Ru(CO)4 adsorbed on Ru/Si-terminated CsCl-type RuSi(110) precovered with 10.3 H per nm² (slab cell with a surface area of 0.97 nm²) was studied in rev-vdW-DF2 (remark: this method missed its lab check on clean surfaces; the layer rearranges into a higher form than its reference, and a lower one may exist; it may split as it lands), where its adsorbate binding energy (negative = attractive) equals -2.98 eV and its adsorption energy penalty vs. the clean surface (positive = weaker binding) equals 0.36 eV. CH3C(CH3)O adsorbed on the W(110) surface was studied in rev-vdW-DF2 (remark: this method missed its lab check), where its adsorbate binding energy (negative = attractive) equals -1.96 eV and its E_f [CH4(g)/H2O(g)/H2(g) reference] equals 0.91 eV. Within optB88-vdW//rev-vdW-DF2, CH2NH adsorbed on Rh(111) (remark: the same calculation in rev-vdW-DF2 missed its lab check) is found to have an adsorbate binding energy (negative = attractive) of -1.65 eV and an E_f [CH4(g)/NH3(g)/H2(g) reference] of 0.70 eV. NH3 adsorbed on α-quartz SiO2(0001) with 9.7 F per nm² (coverage 0.70 per nm², intact) was studied in CCSD(T)-corrected RPA+rSE//r2SCAN+rVV10 (remark: not checked against measurements), where its electronic adsorption energy ΔE_ads, exothermic negative equals -0.56 eV.